DFT results

Within hybrid DFT (HSE06), Zr₄InC₂S(112̄0) in P6̄m2, hexagonal (5.0 Å film) (remark: doubtful: it includes the strain energy of another functional's geometry) is found to have a surface energy of 2.2 J/m^2.

The (110) surface of MgPtIn in F-43m (6.7 Å film) was studied in hybrid DFT (HSE06) (remark: doubtful: it includes the strain energy of another functional's geometry), where its surface energy equals 0.9 J/m^2.

alpha-tellurium dioxide(101) in P4₁2₁2, tetragonal (8.1 Å film) was studied in HISS (remark: doubtful: it includes the strain energy of another functional's geometry), where its surface energy equals 0.3 J/m^2.

Hf₂PdSi₂(010) in C2/m, monoclinic (7.8 Å film) was studied in SevenNet-l3i5 (machine-learned potential), where its surface energy equals 1.9 J/m^2.

MgAg₂GeSe₄(100) in I4̄, tetragonal (14.8 Å film) was studied in HISS (remark: doubtful: it includes the strain energy of another functional's geometry), where its surface energy equals 0.6 J/m^2.

Within MACE-MPA-0 (machine-learned potential), SrCa₂Zn₂Si₂(112̄0) in R3̄m, rhombohedral (8.3 Å film) is found to have a surface energy of 0.8 J/m^2.

Hf₂MoSi₂(101) in P4/mbm, tetragonal (11.4 Å film) was studied in MACE-MPA-0 (machine-learned potential), where its surface energy equals 2.4 J/m^2.

ScPt₂Zn(110) in P4/mmm, tetragonal (7.0 Å film) was studied in PET-OMAD-S (machine-learned potential), where its surface energy equals 1.2 J/m^2.

SrMgPd₂Ga(100) in I4̄m2, tetragonal (8.4 Å film) was studied in DFT (PBEsol), where its surface energy equals 1.0 J/m^2.

Within hybrid DFT (HSE06), the (001) surface of Pd2Au2Al in I4/mmm (9.0 Å film) (remark: doubtful: it includes the strain energy of another functional's geometry) is found to have a surface energy of 0.9 J/m^2.

MgFe₄Sn₆(100) in I4̄2m, tetragonal (9.8 Å film) was studied in DFT (r2SCAN), where its surface energy equals 0.8 J/m^2.

CsCaMnCl₆(100) in C2, monoclinic (13.8 Å film) was studied in DFT (r2SCAN), where its surface energy equals 0.2 J/m^2.

Within DFT-LDA, V₂WB₆(101̄0) in P6/mmm, hexagonal (18.1 Å film) (remark: doubtful: it includes the strain energy of another functional's geometry) is found to have a surface energy of 3.2 J/m^2.

Within hybrid DFT (HSE06), Hf₆ZnSn₂(101̄0) in P6̄2m, hexagonal (6.6 Å film) (remark: doubtful: it includes the strain energy of another functional's geometry) is found to have a surface energy of 2.0 J/m^2.

Co₄Pt₃(100) in I4/mmm, tetragonal (4.0 Å film) was studied in EAM (force field), where its surface energy equals 2.7 J/m^2.

SnPtS₂Te₂(110) in Imm2, orthorhombic (10.8 Å film) was studied in DFT (PBEsol), where its surface energy equals 0.5 J/m^2.

Ti₂MoCu(110) in P4/mmm, tetragonal (8.9 Å film) was studied in vdW-DF2 (remark: doubtful: it includes the strain energy of another functional's geometry), where its surface energy equals 1.7 J/m^2.

Sr₂HgGe(110) in Fm3̄m, cubic (8.2 Å film) was studied in AM05 (remark: doubtful: it includes the strain energy of another functional's geometry), where its surface energy equals 0.8 J/m^2.

vanadium tetraphosphide(001) in C2/m, monoclinic (14.6 Å film) was studied in MACE-MPA-0 (machine-learned potential), where its surface energy equals 1.4 J/m^2.

Within MS2, CuAl2-type diiron boride(101) (6.4 Å film) (remark: doubtful: it includes the strain energy of another functional's geometry) is found to have a surface energy of 2.8 J/m^2.

Within r2SCAN+SOC, SrIr₂CuGa₄(112̄0) in R3̄m, rhombohedral (10.6 Å film) (remark: doubtful: it includes the strain energy of another functional's geometry) is found to have a surface energy of 1.1 J/m^2.

Within SevenNet-0 (machine-learned potential), BaSrBiF₂(100) in I4mm, tetragonal (4.1 Å film) is found to have a surface energy of 0.4 J/m^2.

Within DFT (r2SCAN), ScCuSe₂(100) in C2/m, monoclinic (12.5 Å film) is found to have a surface energy of 0.3 J/m^2.

Within MS1, BeZnS₂(112̄0) in Cm, monoclinic (3.6 Å film) (remark: doubtful: it includes the strain energy of another functional's geometry) is found to have a surface energy of 0.3 J/m^2.

SnGe₂SeTe₂(010) in Cm, monoclinic (6.3 Å film) was studied in PET-OMat-S (machine-learned potential), where its surface energy equals 0.3 J/m^2.

The (110) surface of Hf2RhAu3 in P4mm (7.4 Å film) was studied in PET-OMat-S (machine-learned potential), where its surface energy equals 1.3 J/m^2.

The (100) surface of CaMg2Ir in Cmcm (10.6 Å film) was studied in MACE-MPA-0 (machine-learned potential), where its surface energy equals 0.9 J/m^2.

Within DFT (r2SCAN), the (100) surface of RbKMgH4 in I4mm (8.1 Å film) is found to have a surface energy of 0.4 J/m^2.

Within DFT (PBEsol), Ta₂WCu(110) in P4/mmm, tetragonal (11.5 Å film) is found to have a surface energy of 2.7 J/m^2.

Within DFT (PBEsol), TiSiC₂(112̄0) in P3m1, trigonal (9.7 Å film) is found to have a surface energy of 2.0 J/m^2.

Within hybrid DFT (HSE06), ordered Sr₀.₅Ca₁.₅Zn(110) in P4mm, tetragonal (5.3 Å film) (remark: doubtful: it includes the strain energy of another functional's geometry) is found to have a surface energy of 0.5 J/m^2.

MnAlSi(100) in P4/nmm, tetragonal (9.5 Å film) was studied in DFT (r2SCAN) (remark: doubtful: it includes the strain energy of another functional's geometry), where its surface energy equals 1.7 J/m^2.